Computed values

- cubic PdIn in Pm$\bar{3}$m, cubic: r2SCAN meta-GGA average DOS within approximately ±0.2 eV of the Fermi level 0.310 states/eV per atom, avg. Fermi velocity v$_F$ 11.68 10⁵ m/s, modulus of rigidity (Hill average) 34.11 GPa, VRH Young's modulus 94.23 GPa, elastic stiffness coefficient c$_{11}$ 154.0 GPa, elastic stiffness coefficient c$_{12}$ 121.2 GPa
- RbLi2SrSe4 in I4mm: DFT-LDA (remark: doubtful) average DOS within approximately ±0.2 eV of the Fermi level 0.217 states/eV per atom
- orthorhombic LaCr$_2$B$_6$ in Immm, orthorhombic: DFT-LDA average DOS within approximately ±0.2 eV of the Fermi level 0.454 states/eV per atom
- trigonal GeSiCSn in P3m1, trigonal: DFT-LDA average DOS within approximately ±0.2 eV of the Fermi level 0.179 states/eV per atom
- monoclinic CrPtSe$_4$ in P2/m, monoclinic: DFT-LDA average DOS within approximately ±0.2 eV of the Fermi level 0.451 states/eV per atom, spin polarisation in the vicinity of the Fermi level 36.98 %, largest local spin magnetic moment μ$_{spin}$ 2.500 μB
- ScAg3C in Pm-3m: r2SCAN meta-GGA average DOS within approximately ±0.2 eV of the Fermi level 0.786 states/eV per atom
- tetragonal SmSbTe in P4/nmm, tetragonal, shear strain of +0.75% between the [110] and [001] directions: DFT (PBEsol) average DOS within approximately ±0.2 eV of the Fermi level 3.119 states/eV per atom, spin polarisation in the vicinity of the Fermi level 84.74 %, largest local spin magnetic moment μ$_{spin}$ 5.313 μB, energy relative to the unstrained structure 0.071 meV per atom, shearing stress 0.117 GPa
- monoclinic CSi$_7$ in Pm, monoclinic, -4.5% axial strain along [100] at fixed cross-section: GFN1-xTB (tight binding) average DOS within approximately ±0.2 eV of the Fermi level 0.044 states/eV per atom, energy relative to the unstrained structure 26.07 meV per atom, uniaxial normal stress (compression negative) -10.04 GPa
- tetragonal AgAl$_3$ in P4/mmm, tetragonal, -1% (001) biaxial strain: DFT (PBEsol) average DOS within approximately ±0.2 eV of the Fermi level 0.347 states/eV per atom, mean in-plane normal stress in the tension-positive convention -1.966 GPa
- TaSi2CGe2 in Imm2: optB86b-vdW average DOS within approximately ±0.2 eV of the Fermi level 0.325 states/eV per atom
- cubic titanium nitride (TiN) in Fm$\bar{3}$m, cubic, using the VN cell parameters: DFT (PBEsol) average DOS within approximately ±0.2 eV of the Fermi level 0.352 states/eV per atom, avg. Fermi velocity v$_F$ 8.131 10⁵ m/s
- white tin (tin), +3% (001) biaxial strain: DFT (PBEsol) average DOS within approximately ±0.2 eV of the Fermi level 0.492 states/eV per atom, avg. Fermi velocity v$_F$ 12.74 10⁵ m/s, mean in-plane normal stress in the tension-positive convention 2.988 GPa
- tetragonal BaMo$_2$As$_2$ in I4/mmm, tetragonal: RPBE average DOS within approximately ±0.2 eV of the Fermi level 0.667 states/eV per atom
- orthorhombic ordered Ba$_{0.5}$Ca$_{0.5}$AgSi in Pmm2, orthorhombic: DFT (PBEsol) average DOS within approximately ±0.2 eV of the Fermi level 0.618 states/eV per atom
- orthorhombic MnFePt$_2$ in Pmmm, orthorhombic: DFT (PBE) (remark: not the ground state; doubtful) average DOS within approximately ±0.2 eV of the Fermi level 0.826 states/eV per atom
- VPtSi in F-43m, on the lattice of VCoSi: DFT (PBEsol) average DOS within approximately ±0.2 eV of the Fermi level 0.839 states/eV per atom, avg. Fermi velocity v$_F$ 2.429 10⁵ m/s, spin polarisation in the vicinity of the Fermi level 22.30 %, largest local spin magnetic moment μ$_{spin}$ 0.591 μB